Calculated properties

rhombohedral AuCrO₂ (space group No. 166) / DFT-r2SCAN / atomic volume 12.0 A^3/atom